Within mBEEF, NaLiTi2S4 in P2/m (1 + 1 superlattice) is found to have a density of electronic states g(E) within roughly 0.4 eV on either side of the Fermi level of 0.543 states/eV per atom.